First-principles data

interstitial H near the interface of amorphous Al2O3 on β-Ga2O3(-201), 5.3 Å into the amorphous Al2O3 from interface 1, bonded to 1 O at charge +1, bonded to 2 Al at charge -1 by HSE06 (remark: one site in one model; one charge is only metastable; this method missed its lab check) → (+1/0) defect level above E_V of β-Ga2O3 6.63 eV, transition level below conduction band of β-Ga2O3 (+1/0) -2.43 eV, trap energy E_T − E_V for the +1/0 transition, with respect to the a-Al2O3 valence band 5.95 eV, thermodynamic transition level (+1/0), energy below the conduction band minimum of amorphous Al2O3 -0.51 eV, (+1/-1) defect level above E_V of β-Ga2O3 4.54 eV, transition level below conduction band of β-Ga2O3 (+1/-1) -0.35 eV